DFT results

crystal  symmetry  case  functional  remark  result
β-Ga2O3  C2/m  S on O's site next to a vacancy of O, on the O site with 3 Ga neighbours at a mean 1.91 Å and the O site with 3 Ga neighbours at a mean 1.91 Å, net spin 0 μB at charge +2 and 1 μB at charge +1, in a metastable form at charge +2  DD-r²SCAN  one charge is never the lowest (negative U); one vibration describes it poorly; from an extrapolated curve; such barriers missed their lab check, and real ones can be far lower  classical capture barrier from the configuration-coordinate curves (electron capture at charge +2) 0.02 eV; Marcus capture barrier (electron capture at charge +2) 0.00 eV
2H-aluminum nitride  -  carbon-scandium pair (CN–ScAl), in its lowest form at each charge  r2SCAN meta-GGA  not checked against measurements  lowest principal value of the elastic dipole (positive if it expands the crystal) (charge 0) 6.8 eV; middle principal value of the elastic dipole (positive if it expands the crystal) (charge 0) 17.2 eV; highest principal value of the elastic dipole (positive if it expands the crystal) (charge 0) 17.2 eV